Calculated properties

a-InGaZnO4 (cooling rate 270 K/ps), O atom (bonded to 1 In, 1 Ga and 2 Zn; 3.61 Å from the defect) at an O vacancy holding one H (charge -1; as H on metal; the missing O was bonded to 1 In, 1 Ga and 2 Zn; nearest metals Ga at 1.9 Å, Zn at 2.4 Å, Zn at 2.5 Å, In at 2.9 Å and Ga at 3.4 Å) by r²SCAN (remark: such values missed their lab check; a learned potential made the glass; it may ionize in a larger cell; metals trap two of the electrons, and in HSE06 such forms are almost never as stable as charge +1) → ¹⁷O quadrupolar coupling constant C_Q -1.70 MHz, electric field gradient asymmetry parameter 0.48